Relaxed structures from a DFT study of Ag on Ga's site in Ga3AlP4 (P-43m)

They can include metastable forms and reference structures, such as a clean host or a free molecule. Learned potentials proposed many of the starting structures, and made any amorphous part.

A periodic cell (AgAl6Ga17P24, charge -2), relaxed in r2SCAN:
48
Lattice="-5.4595 -5.4595 5.4595 -5.4595 5.4595 5.4595 -5.4595 0 -10.9189" pbc="T T T"
Ga -8.185 -0.017 -8.138
P -9.569 -1.388 -6.801
P -6.86 1.308 -6.784
Al -5.502 -0.01 -5.456
Ga -8.182 2.674 -5.473
Ga -8.192 -2.784 -5.446
P -9.514 -4.15 -4.135
P -6.833 -1.383 -4.075
P -9.564 1.357 -4.084
P -12.277 4.097 -4.093
Ag -10.916 -2.732 -2.731
Ga -5.476 -2.725 -2.71
Ga -8.193 -0.003 -2.695
Ga -2.728 0.006 -2.729
Ga -10.917 2.715 -2.73
P -6.841 -4.098 -1.365
P -4.098 -1.358 -1.357
P -12.268 1.357 -1.376
P -6.797 1.388 -1.367
P -9.557 4.098 -1.366
P -9.504 -1.318 -1.317
Ga -8.19 -2.685 -0.001
Al -16.333 -0.01 -0.001
Al -10.883 -0.005 -0.009
Al -5.451 0.017 0.012
Ga -8.192 2.735 -0.009
P -12.266 -1.388 1.342
P -9.545 -4.102 1.353
P -6.808 -1.351 1.389
P -9.561 1.391 1.382
P -4.074 1.361 1.366
P -6.818 4.101 1.358
Ga -10.905 -2.724 2.704
Ga -13.649 -0.016 2.678
Ga -8.187 0.024 2.731
Ga -5.439 2.736 2.71
Ga -5.469 -2.725 2.755
P -6.828 -4.103 4.107
P -9.568 -1.35 4.074
P -6.811 1.393 4.078
P -4.081 4.078 4.076
Al -10.925 0.018 5.45
Ga -8.185 -2.686 5.46
Al -5.491 -0.004 5.469
Ga -8.183 2.736 5.467
P -6.869 -1.319 6.776
P -9.576 1.387 6.827
Ga -8.179 -0.003 8.153

A periodic cell (AgAl6Ga17P24), relaxed in r2SCAN:
48
Lattice="-5.4595 -5.4595 5.4595 -5.4595 5.4595 5.4595 -5.4595 0 -10.9189" pbc="T T T"
P -6.809 -1.317 -9.536
P -9.513 -1.36 -6.822
P -6.936 1.433 -6.724
Al -10.921 -5.392 -5.453
Ga -8.084 -2.728 -5.536
Al -5.452 0.066 -5.466
Ga -8.291 2.735 -5.385
P -9.44 -4.027 -4.192
P -6.787 -1.357 -4.117
P -9.6 1.316 -4.047
Ga -5.496 2.722 -2.756
Ag -10.916 -2.767 -2.728
Ga -8.193 -0.062 -2.725
Ga -2.727 -0.016 -2.729
Ga -10.917 2.745 -2.73
P -4.084 -1.371 -1.35
P -12.232 1.318 -1.413
P -6.843 1.353 -1.376
P -9.564 4.143 -1.383
P -9.459 -1.435 -1.267
Al -10.905 -0.052 -0.008
Al -5.469 -0.004 -0.001
Ga -8.204 2.743 -0.027
Ga -8.108 -2.743 0.079
P -9.547 1.357 1.346
P -4.12 1.376 1.346
P -9.535 -4.087 1.384
P -12.321 -1.36 1.365
P -6.78 -1.36 1.41
P -6.829 4.087 1.354
Ga -8.189 0.001 2.731
Ga -13.639 0.063 2.728
Ga -2.733 0.062 2.731
Ga -10.897 2.731 2.727
Ga -5.475 2.729 2.735
Ga -5.42 -2.732 2.753
P -6.837 -4.085 4.075
P -9.599 -1.363 4.051
P -12.253 1.377 4.113
P -6.825 1.356 4.113
P -4.127 4.105 4.115
Ga -8.265 -2.742 5.379
Al -5.47 -0.055 5.47
Al -10.907 -0.003 5.464
Ga -8.168 2.743 5.485
P -6.918 -1.438 6.732
P -9.532 1.357 6.836
Ga -8.18 -0.058 8.179

A periodic cell (AgAl6Ga17P24, atomic moments summing to 1.1 μB), relaxed in r2SCAN:
48
Lattice="-5.4595 -5.4595 5.4595 -5.4595 5.4595 5.4595 -5.4595 0 -10.9189" pbc="T T T"
P -6.818 -1.338 -9.544
P -6.935 1.363 -6.744
Al -10.904 -5.434 -5.451
Ga -8.136 -2.734 -5.503
Al -5.469 0.025 -5.468
Al -10.904 -0.009 -5.449
Ga -8.236 2.731 -5.418
P -9.439 -4.099 -4.174
P -6.808 -1.368 -4.103
P -9.576 1.365 -4.068
P -4.087 1.361 -4.093
Ag -10.914 -2.832 -2.732
Ga -8.172 0 -2.749
Ga -2.727 -0.008 -2.73
Ga -10.916 2.746 -2.73
Ga -5.45 2.722 -2.734
P -4.092 -1.368 -1.363
P -12.255 1.364 -1.395
P -6.823 1.369 -1.368
P -9.554 4.123 -1.375
P -9.496 -1.329 -1.33
Ga -8.175 -2.748 0.007
Al -10.93 -0.005 -0.006
Al -5.46 0.001 -0.004
Ga -8.195 2.741 -0.014
P -12.272 -1.38 1.364
P -6.821 -1.36 1.366
P -9.547 1.364 1.357
P -4.104 1.361 1.363
P -6.822 4.09 1.365
Ga -5.465 -2.736 2.734
Ga -13.625 0.006 2.711
Ga -8.188 0.001 2.73
Ga -2.746 0.006 2.746
Ga -10.914 2.727 2.73
Ga -5.461 2.724 2.731
P -6.827 -4.097 4.093
P -9.556 -1.36 4.094
P -4.101 -1.38 4.098
P -12.27 1.362 4.097
P -6.826 1.36 4.106
P -4.11 4.091 4.102
Ga -8.2 -2.747 5.452
Al -10.917 0.002 5.466
Ga -8.178 2.742 5.473
P -6.883 -1.331 6.796
P -9.552 1.373 6.828
Ga -8.205 0.002 8.206

A periodic cell (AgAl6Ga17P24, charge +2), relaxed in r2SCAN:
48
Lattice="-5.4595 -5.4595 5.4595 -5.4595 5.4595 5.4595 -5.4595 0 -10.9189" pbc="T T T"
P -6.823 -1.324 -9.552
P -6.971 1.42 -6.706
Ga -8.099 -2.713 -5.572
Al -10.896 -0.03 -5.465
Al -5.459 0.035 -5.46
Ga -8.292 2.752 -5.369
P -9.425 -4.039 -4.23
P -6.822 -1.37 -4.124
P -9.608 1.347 -4.059
P -4.097 1.36 -4.079
Ga -8.202 -0.039 -2.771
Ag -10.925 -2.937 -2.741
Ga -13.66 -0.034 -2.715
Ga -2.738 -0.029 -2.738
Ga -5.478 2.708 -2.734
Ga -10.928 2.753 -2.739
P -4.1 -1.383 -1.373
P -12.249 1.345 -1.423
P -6.861 1.347 -1.381
P -9.576 4.137 -1.386
P -9.529 -1.387 -1.33
Ga -8.172 -2.787 0.026
Al -10.961 -0.026 -0.007
Al -5.477 -0.019 -0.023
Ga -8.217 2.729 -0.032
P -9.556 1.348 1.342
P -4.133 1.361 1.345
P -12.308 -1.367 1.377
P -6.828 -1.364 1.36
P -6.84 4.071 1.358
Ga -5.457 -2.748 2.716
Ga -13.646 0.034 2.736
Ga -8.197 -0.013 2.722
Ga -2.745 0.035 2.707
Ga -10.921 2.719 2.716
Ga -5.476 2.719 2.727
P -6.839 -4.095 4.063
P -9.574 -1.362 4.082
P -4.088 -1.368 4.072
P -6.839 1.346 4.106
P -12.268 1.366 4.099
P -4.119 4.092 4.107
Al -5.482 -5.426 5.441
Ga -8.232 -2.79 5.413
Al -10.929 -0.02 5.466
Ga -8.185 2.729 5.469
P -6.882 -1.391 6.773
P -9.544 1.351 6.817

A periodic cell (AgAl6Ga17P24, charge +2, atomic moments summing to 1.1 μB), relaxed in r2SCAN with forces of up to 0.10 eV/Å left:
48
Lattice="-5.4595 -5.4595 5.4595 -5.4595 5.4595 5.4595 -5.4595 0 -10.9189" pbc="T T T"
P -6.823 -1.352 -9.546
P -9.541 -1.363 -6.831
P -6.919 1.366 -6.738
Ga -8.122 -2.692 -5.515
Al -10.899 -0.006 -5.474
Al -5.406 0.026 -5.458
Ga -8.25 2.768 -5.406
P -9.456 -4.087 -4.164
P -6.801 -1.354 -4.111
P -9.578 1.345 -4.07
Ga -8.168 -0.008 -2.759
Ag -10.922 -2.723 -2.727
Ga -2.727 -0.021 -2.729
Ga -10.917 2.749 -2.729
Ga -5.466 2.716 -2.733
P -4.084 -1.37 -1.359
P -12.26 1.348 -1.391
P -6.83 1.356 -1.364
P -9.548 4.107 -1.373
P -9.466 -1.369 -1.281
Al -10.94 -0.006 0.012
Al -5.463 -0.015 -0.007
Ga -8.188 2.727 -0.009
Ga -8.124 -2.776 0.05
P -9.537 -4.088 1.383
P -12.295 -1.364 1.377
P -6.806 -1.361 1.382
P -9.536 1.355 1.355
P -4.121 1.369 1.358
P -6.828 4.085 1.364
Ga -5.446 -2.741 2.729
Ga -8.189 -0.013 2.729
Ga -2.735 0.024 2.694
Ga -10.893 2.728 2.726
Ga -5.478 2.726 2.734
Ga -13.63 0.023 2.765
P -6.835 -4.085 4.078
P -9.574 -1.361 4.076
P -12.247 1.37 4.101
P -6.836 1.354 4.102
P -4.116 4.105 4.111
Ga -8.246 -2.77 5.405
Al -5.501 -5.43 5.459
Al -10.913 -0.016 5.469
Ga -8.186 2.727 5.466
P -6.917 -1.362 6.748
P -9.548 1.362 6.822
Ga -8.21 -0.003 8.211

A periodic cell (AgAl6Ga17P24, charge +4), relaxed in r2SCAN with forces of up to 0.11 eV/Å left:
48
Lattice="-5.4595 -5.4595 5.4595 -5.4595 5.4595 5.4595 -5.4595 0 -10.9189" pbc="T T T"
P -7.049 1.197 -6.763
P -9.597 4.098 -6.751
Al -10.789 0.022 -5.465
Al -5.475 0.003 -5.457
Ga -8.178 -2.58 -5.446
Ga -8.228 2.719 -5.407
P -10.163 -3.512 -4.433
P -11.69 -1.969 -4.372
P -6.822 -1.337 -4.043
P -9.557 1.367 -4.022
Ga -2.803 -0.068 -2.813
Ga -8.066 0.134 -2.719
Ga -10.945 2.744 -2.73
Ga -13.948 0.297 -2.423
Ag -10.931 -2.69 -2.095
P -4.098 -1.381 -1.376
P -6.748 1.446 -1.36
P -9.363 -1.154 -1.289
P -12.285 1.419 -1.283
P -9.595 4.069 -1.339
Ga -8.177 -2.76 -0.002
Al -5.458 0.002 -0.038
Al -0.177 -0.02 -0.044
Ga -8.171 2.703 0.015
Al -10.898 0.056 0.052
P -9.566 -4.08 1.327
P -12.236 -1.393 1.334
P -6.829 -1.332 1.332
P -9.51 1.37 1.404
P -4.13 1.37 1.362
P -6.827 4.079 1.356
Ga -2.789 -0.046 2.627
Ga -5.531 -2.765 2.659
Ga -10.889 2.721 2.721
Ga -5.49 2.73 2.732
Ga -10.824 -2.712 2.757
Ga -8.138 0.006 2.752
Ga -13.385 -0.288 2.996
P -6.904 -4.149 3.948
P -4.141 -1.391 3.997
P -9.474 -1.342 4.129
P -6.783 1.332 4.142
P -12.251 1.376 4.1
Ga -8.21 -2.851 5.411
Ga -8.172 2.726 5.413
Al -10.906 -0.045 5.471
P -9.552 1.38 6.775
P -6.859 4.059 6.823

A periodic cell (AgAl6Ga17P24, charge -1, atomic moments summing to 0.6 μB), relaxed in r2SCAN:
48
Lattice="-5.4595 -5.4595 5.4595 -5.4595 5.4595 5.4595 -5.4595 0 -10.9189" pbc="T T T"
P -6.813 -1.336 -9.543
Ga -8.188 0.031 -8.164
P -9.537 -1.371 -6.815
P -6.903 1.373 -6.744
Al -10.897 -5.429 -5.457
Ga -8.131 -2.752 -5.497
Al -5.474 0.029 -5.461
Ga -8.242 2.71 -5.423
P -9.468 -4.088 -4.172
P -6.809 -1.368 -4.096
P -9.585 1.337 -4.064
Ga -5.472 2.725 -2.755
Ag -10.916 -2.76 -2.731
Ga -5.455 -2.728 -2.723
Ga -8.198 -0.036 -2.708
Ga -2.728 -0.006 -2.73
Ga -10.918 2.73 -2.729
P -6.814 -4.09 -1.355
P -4.092 -1.363 -1.353
P -12.25 1.336 -1.397
P -6.824 1.369 -1.372
P -9.559 4.122 -1.377
P -9.482 -1.381 -1.286
Ga -8.144 -2.715 0.042
Al -10.896 -0.03 -0.007
Al -5.463 0.008 0.006
Ga -8.199 2.741 -0.018
P -9.539 -4.095 1.368
P -12.295 -1.374 1.358
P -6.791 -1.357 1.402
P -9.554 1.374 1.362
P -4.098 1.37 1.355
P -6.823 4.094 1.356
Ga -13.642 0.03 2.704
Ga -8.188 0.012 2.73
Ga -5.46 2.729 2.723
Ga -5.442 -2.731 2.755
P -6.833 -4.094 4.091
P -9.585 -1.357 4.06
P -6.819 1.373 4.098
P -4.107 4.091 4.095
Ga -8.229 -2.715 5.416
Al -10.913 0.008 5.457
Al -5.48 -0.031 5.47
Ga -8.175 2.743 5.476
P -6.897 -1.381 6.749
P -9.55 1.373 6.831
Ga -8.179 -0.034 8.164

A periodic cell (AgAl6Ga17P24, charge +1, atomic moments summing to 0.6 μB), relaxed in r2SCAN:
48
Lattice="-5.4595 -5.4595 5.4595 -5.4595 5.4595 5.4595 -5.4595 0 -10.9189" pbc="T T T"
P -6.815 -1.313 -9.546
P -9.537 -1.361 -6.837
P -6.964 1.422 -6.706
Ga -8.089 -2.708 -5.556
Al -10.902 -0.027 -5.456
Al -5.449 0.056 -5.462
Ga -8.288 2.76 -5.374
P -9.415 -4.039 -4.215
P -6.804 -1.354 -4.12
P -9.601 1.349 -4.053
Ga -8.189 -0.026 -2.755
Ag -10.917 -2.897 -2.733
Ga -13.653 -0.02 -2.719
Ga -2.728 -0.013 -2.734
Ga -5.475 2.722 -2.737
Ga -10.919 2.767 -2.734
P -4.089 -1.367 -1.364
P -12.237 1.349 -1.418
P -6.846 1.359 -1.374
P -9.563 4.146 -1.381
P -9.498 -1.39 -1.316
Ga -8.146 -2.761 0.039
Al -10.936 -0.024 -0.01
Al -5.468 -0.002 -0.012
Ga -8.203 2.747 -0.024
P -9.547 1.357 1.341
P -4.12 1.375 1.348
P -9.543 -4.086 1.38
P -12.301 -1.359 1.373
P -6.811 -1.355 1.374
P -6.828 4.088 1.359
Ga -5.444 -2.733 2.725
Ga -13.633 0.048 2.734
Ga -8.19 0.002 2.727
Ga -2.741 0.049 2.72
Ga -10.903 2.734 2.718
Ga -5.472 2.73 2.733
P -6.834 -4.082 4.072
P -9.574 -1.355 4.077
P -12.256 1.378 4.101
P -6.829 1.355 4.112
P -4.119 4.108 4.11
Ga -8.233 -2.758 5.411
Al -5.469 -5.402 5.453
Al -10.914 0 5.466
Ga -8.174 2.748 5.473
P -6.887 -1.39 6.773
P -9.535 1.365 6.823

A periodic cell (AgAl6Ga17P24, charge +1, atomic moments summing to 1.7 μB), relaxed in r2SCAN:
48
Lattice="-5.4595 -5.4595 5.4595 -5.4595 5.4595 5.4595 -5.4595 0 -10.9189" pbc="T T T"
P -6.898 1.303 -6.762
Ga -8.163 -2.708 -5.479
Al -10.901 0.018 -5.473
Al -5.426 -0.006 -5.449
Ga -8.21 2.747 -5.442
P -9.482 -4.148 -4.151
P -6.814 -1.366 -4.095
P -9.559 1.365 -4.087
Ga -8.157 0.023 -2.755
Ag -10.919 -2.728 -2.724
Ga -2.728 -0.01 -2.73
Ga -10.917 2.736 -2.729
P -4.092 -1.365 -1.364
P -12.276 1.366 -1.371
P -6.813 1.372 -1.364
P -9.547 4.088 -1.362
P -9.478 -1.304 -1.309
Ga -8.165 -2.749 0.02
Al -10.932 0.018 0.014
Al -5.456 -0.002 -0.004
Al -0.03 -0.005 -0.008
Ga -8.18 2.725 0.001
P -9.544 -4.092 1.371
P -12.274 -1.371 1.363
P -6.814 -1.357 1.37
P -9.541 1.368 1.369
P -4.098 1.365 1.363
P -6.822 4.093 1.366
Ga -10.909 -2.734 2.728
Ga -5.464 -2.737 2.729
Ga -8.186 -0.005 2.729
Ga -2.743 -0.018 2.707
Ga -10.911 2.724 2.736
Ga -5.464 2.725 2.723
Ga -13.631 -0.017 2.752
P -6.83 -4.093 4.088
P -9.56 -1.355 4.088
P -4.103 -1.372 4.098
P -12.274 1.365 4.098
P -6.831 1.367 4.091
P -4.101 4.094 4.097
Ga -8.208 -2.749 5.437
Al -10.92 -0.003 5.465
Ga -8.193 2.724 5.457
P -6.894 -1.307 6.767
P -9.56 1.37 6.822
P -6.828 4.087 6.823
Ga -8.213 0.021 8.211

A periodic cell (AgAl6Ga17P24, charge +3, atomic moments summing to 0.6 μB), relaxed in r2SCAN:
48
Lattice="-5.4595 -5.4595 5.4595 -5.4595 5.4595 5.4595 -5.4595 0 -10.9189" pbc="T T T"
P -6.949 1.36 -6.749
Ga -8.132 -2.696 -5.531
Al -10.895 -0.014 -5.478
Al -5.424 0.015 -5.466
Ga -8.262 2.764 -5.41
P -9.457 -4.095 -4.182
P -6.82 -1.365 -4.119
P -9.589 1.349 -4.079
P -4.093 1.363 -4.085
Ga -8.176 -0.009 -2.778
Ag -10.929 -2.779 -2.737
Ga -2.738 -0.029 -2.74
Ga -10.929 2.741 -2.737
Ga -5.468 2.706 -2.735
P -4.097 -1.377 -1.376
P -12.272 1.35 -1.399
P -6.845 1.354 -1.377
P -9.564 4.101 -1.378
P -9.489 -1.356 -1.309
Ga -8.154 -2.795 0.03
Al -10.962 -0.008 0.004
Al -5.476 -0.025 -0.024
Al -0.056 0.014 -0.014
Ga -8.199 2.716 -0.017
P -4.135 1.358 1.348
P -12.299 -1.375 1.369
P -6.827 -1.36 1.364
P -1.376 -1.359 1.361
P -9.547 1.353 1.351
P -6.838 4.077 1.362
Ga -5.467 -2.752 2.712
Ga -8.197 -0.018 2.721
Ga -2.753 0.001 2.678
Ga -10.915 2.717 2.719
Ga -5.482 2.716 2.724
Ga -13.642 -0.002 2.761
P -6.844 -4.093 4.068
P -9.576 -1.361 4.075
P -4.1 -1.376 4.077
P -6.845 1.348 4.098
P -12.267 1.36 4.091
P -4.122 4.096 4.103
Ga -8.244 -2.793 5.407
Al -10.928 -0.025 5.464
Ga -8.198 2.716 5.455
P -6.918 -1.361 6.759
P -9.559 1.357 6.812
Ga -8.224 -0.006 8.213

A periodic cell (AgAl12Ga35P48, charge -2), relaxed in r2SCAN:
96
Lattice="5.4595 10.9189 5.4595 5.4595 5.4595 -10.9189 -5.4595 10.9189 -5.4595" pbc="T T T"
Ga 2.729 10.918 -13.637
Ga 0.001 13.662 -13.648
Ga 2.725 21.826 -13.607
P 1.365 15.03 -12.289
P 4.08 17.74 -12.287
Ga 2.744 8.228 -10.901
Al 5.42 10.896 -10.909
Ga 2.717 13.646 -10.932
Al -0.047 16.378 -10.931
Al 5.445 16.376 -10.932
Ga 2.716 19.149 -10.937
Al 5.459 21.836 -10.918
P 4.058 9.59 -9.588
P 1.348 12.296 -9.565
P 4.09 15.009 -9.558
P 1.358 17.742 -9.579
P 6.812 17.731 -9.554
P -1.369 15.001 -9.534
P 4.105 20.471 -9.545
Ga 0.019 8.18 -8.188
Ag 5.458 8.181 -8.189
Ga -2.713 10.92 -8.185
Ga 2.733 10.905 -8.235
Ga -0.001 13.637 -8.202
Ga 5.456 13.63 -8.193
Ga 2.718 16.384 -8.203
Ga 5.459 19.116 -8.19
Ga 2.729 21.84 -8.195
Ga 2.731 5.46 -8.138
P 4.051 6.778 -6.782
P 1.384 9.543 -6.826
P 6.861 9.593 -6.792
P -1.325 12.273 -6.838
P 4.095 12.264 -6.827
P 1.364 15.007 -6.834
P 6.822 15.009 -6.829
P 4.103 17.731 -6.83
P 9.558 17.737 -6.804
P 1.361 20.465 -6.83
P 6.811 20.466 -6.834
P 4.096 23.201 -6.824
Ga 2.729 2.731 -5.454
Ga 2.731 8.127 -5.463
Ga -2.723 8.191 -5.458
Al -5.412 10.918 -5.451
Al 0.014 10.895 -5.473
Al 5.498 10.901 -5.47
Ga -2.727 13.589 -5.456
Ga 2.734 13.634 -5.472
Al -0.008 16.354 -5.461
Ga 2.737 19.099 -5.468
Al 5.462 21.832 -5.463
Al -0.004 5.452 -5.442
Ga 8.201 13.653 -5.449
Al 5.471 16.376 -5.45
P 1.342 6.813 -4.066
P -1.341 9.539 -4.1
P 4.09 9.546 -4.111
P -4.054 12.242 -4.142
P 1.363 12.277 -4.1
P 6.814 12.3 -4.084
P -1.377 15.008 -4.098
P 4.092 15.005 -4.096
P 9.553 15.03 -4.091
P 1.361 17.733 -4.114
P 6.837 17.736 -4.096
P 4.098 20.463 -4.097
Ga -2.737 10.924 -2.781
Ga 0 2.721 -2.71
Ga 2.716 5.443 -2.722
Ga -0.012 8.176 -2.73
Ga 5.454 8.178 -2.747
Ga 2.729 10.899 -2.738
Ga -0.015 13.638 -2.735
Ga 5.453 13.642 -2.713
Ga 2.73 16.376 -2.733
Ga 0.017 19.105 -2.736
P -1.362 6.833 -1.368
P 4.096 6.816 -1.363
P 1.357 9.546 -1.367
P 4.083 12.27 -1.363
P 1.362 15.008 -1.371
P 6.794 14.997 -1.351
P 4.097 17.736 -1.364
P -1.342 17.76 -1.368
P 1.376 20.46 -1.39
P 1.368 4.082 -1.347
Ga 2.72 8.174 0.003
Al 5.46 10.911 -0.001
Ga 2.721 13.639 0.005
P 1.361 6.806 1.362
P 4.094 9.548 1.361
P 6.821 12.277 1.365
P 4.087 15.002 1.371
P 1.364 17.741 1.365
Ga 2.74 10.923 2.74

A periodic cell (AgAl12Ga35P48, atomic moments summing to 1.2 μB), relaxed in r2SCAN:
96
Lattice="5.4595 10.9189 5.4595 5.4595 5.4595 -10.9189 -5.4595 10.9189 -5.4595" pbc="T T T"
Ga 0 13.661 -13.648
Ga 2.728 21.827 -13.642
P 1.369 15.022 -12.285
Al 5.456 5.479 -10.91
Al 5.431 10.913 -10.918
Ga 2.728 13.653 -10.921
Al 0.007 16.38 -10.909
Ga 2.767 19.109 -10.887
P 4.025 9.581 -9.614
P 1.35 12.298 -9.56
P 6.815 12.269 -9.551
P 4.098 15.013 -9.553
P -1.374 15.015 -9.547
P 1.371 17.745 -9.547
P 4.115 20.483 -9.535
Ga 2.727 5.474 -8.195
Ag 5.448 8.229 -8.201
Ga 2.721 10.921 -8.22
Ga 5.46 13.642 -8.188
Ga -0.001 13.66 -8.193
Ga 2.734 16.377 -8.187
Ga 8.193 16.383 -8.182
Ga -0.003 19.1 -8.187
Ga 5.46 19.11 -8.188
Ga 2.727 21.843 -8.191
P 4.057 6.783 -6.768
P 1.366 9.555 -6.832
P 6.905 9.552 -6.756
P -1.358 12.278 -6.834
P 4.098 12.267 -6.835
P 1.372 15.011 -6.824
P 6.822 15.015 -6.827
P 4.098 17.742 -6.822
P 9.55 17.756 -6.819
P 1.363 20.473 -6.83
P 6.799 20.488 -6.847
P 4.091 23.214 -6.828
Ga 2.726 2.736 -5.462
Ga -2.732 8.194 -5.461
Ga 2.719 8.194 -5.454
Al 0.005 10.917 -5.464
Al 5.464 10.898 -5.471
Ga 2.738 13.635 -5.465
Ga -2.721 13.655 -5.468
Ga 8.188 13.652 -5.462
Al 0.006 16.372 -5.455
Al 5.462 16.379 -5.458
Ga 2.73 19.109 -5.462
Ga 8.164 19.144 -5.483
Al 5.451 21.846 -5.464
P 1.352 6.816 -4.089
P -1.352 9.549 -4.102
P 4.096 9.549 -4.096
P -4.029 12.248 -4.116
P 1.371 12.276 -4.098
P 6.823 12.284 -4.104
P -1.361 15.012 -4.093
P 4.093 15.013 -4.1
P 9.551 15.021 -4.096
P 1.366 17.746 -4.096
P 6.821 17.754 -4.104
P 4.092 20.476 -4.097
Ga -0.001 2.729 -2.729
Ga -2.733 5.467 -2.732
Ga 2.725 5.459 -2.725
Ga -0.001 8.194 -2.727
Ga -2.71 10.919 -2.727
Ga 2.736 10.915 -2.728
Ga 0.006 13.642 -2.732
Ga 5.455 13.645 -2.736
Ga 2.728 16.377 -2.73
Ga -0.001 19.11 -2.73
Ga 5.457 19.109 -2.731
Ga 2.725 21.841 -2.735
P 1.356 4.095 -1.36
P -1.365 6.831 -1.37
P 4.096 6.814 -1.358
P 1.371 9.549 -1.362
P -1.347 12.281 -1.357
P 4.096 12.284 -1.362
P 1.363 15.014 -1.367
P 6.817 15.016 -1.371
P -1.361 17.747 -1.362
P 4.092 17.744 -1.367
P 1.361 20.481 -1.365
Ga 2.728 8.176 0.008
Al 0.01 10.913 0.004
Al 5.459 10.913 -0.002
Ga 2.728 13.648 0
Al 0.005 16.381 0.001
Al 5.451 16.377 -0.002
P 4.09 9.554 1.367
P 1.366 12.283 1.367
P 6.818 12.285 1.358
P 4.091 15.014 1.365
P 1.362 17.755 1.362

A periodic cell (AgAl12Ga35P48, charge -1, atomic moments summing to 0.6 μB), relaxed in r2SCAN:
96
Lattice="5.4595 10.9189 5.4595 5.4595 5.4595 -10.9189 -5.4595 10.9189 -5.4595" pbc="T T T"
Ga 2.728 10.923 -13.648
Ga 0 13.651 -13.649
P 1.372 15.008 -12.286
P 4.081 17.745 -12.279
Ga 2.74 8.23 -10.917
Al 0.007 10.916 -10.925
Al 5.424 10.918 -10.912
Ga 2.731 13.644 -10.925
Al 0.007 16.36 -10.909
Al 5.449 16.379 -10.926
Ga 2.721 19.149 -10.924
Al 5.456 21.836 -10.915
P 4.055 9.591 -9.591
P 1.346 12.3 -9.555
P 6.817 12.273 -9.551
P 4.092 15.012 -9.555
P 1.37 17.745 -9.562
P 6.816 17.74 -9.558
P -1.373 15.005 -9.539
P 4.105 20.473 -9.541
Ga 0.013 8.185 -8.193
Ag 5.484 8.197 -8.21
Ga -2.723 10.919 -8.193
Ga 2.741 10.928 -8.229
Ga -0.01 13.648 -8.184
Ga 5.457 13.642 -8.188
Ga 2.727 16.382 -8.19
Ga -0.003 19.098 -8.194
Ga 5.46 19.114 -8.191
Ga 2.731 21.842 -8.193
Ga 8.17 10.915 -8.146
P 4.081 6.74 -6.797
P 1.383 9.557 -6.84
P 6.846 9.595 -6.765
P -1.37 12.281 -6.814
P 4.099 12.275 -6.822
P 1.362 15.012 -6.826
P 6.825 15.014 -6.826
P 4.101 17.74 -6.824
P 9.551 17.743 -6.818
P 1.363 20.472 -6.83
P 6.815 20.471 -6.841
P 4.097 23.203 -6.819
Ga 2.728 2.731 -5.459
Al 0.005 5.464 -5.452
Ga 2.762 8.184 -5.49
Al 0.011 10.909 -5.471
Al 5.497 10.93 -5.45
Ga 2.732 13.643 -5.466
Ga 8.191 13.644 -5.456
Al -0.018 16.355 -5.456
Al 5.467 16.378 -5.455
Ga 2.728 19.101 -5.464
Ga -2.765 13.623 -5.428
P 1.381 6.826 -4.098
P -1.342 9.54 -4.108
P 4.101 9.557 -4.1
P -4.083 12.174 -4.127
P 1.362 12.282 -4.099
P 6.815 12.309 -4.072
P -1.39 15.008 -4.081
P 4.093 15.014 -4.095
P 9.552 15.01 -4.101
P 1.357 17.728 -4.112
P 6.834 17.746 -4.105
P 4.098 20.47 -4.101
Ga 2.722 5.449 -2.72
Ga 0.009 8.189 -2.742
Ga -2.719 10.904 -2.747
Ga 2.728 10.911 -2.733
Ga -0.012 13.64 -2.729
Ga 5.455 13.656 -2.715
Ga 2.727 16.376 -2.732
Ga 8.189 16.371 -2.729
Ga 0.005 19.095 -2.741
P 1.352 4.09 -1.353
P -1.355 6.834 -1.382
P 4.091 6.819 -1.361
P 1.362 9.552 -1.365
P 4.091 12.278 -1.362
P 1.361 15.012 -1.368
P 6.81 15.013 -1.356
P 4.101 17.739 -1.369
P -1.35 17.754 -1.364
P 1.371 20.453 -1.398
Ga 2.721 8.181 0.006
Al 5.458 10.912 -0.001
Ga 2.726 13.643 0.001
Ga 2.735 19.107 -0.007
Al 0.01 21.807 -0.025
P 4.092 9.551 1.364
P 6.821 12.281 1.362
P 4.093 15.015 1.364
P 1.365 17.747 1.358
Ga 2.732 10.925 2.731
Ga 5.455 13.644 2.735
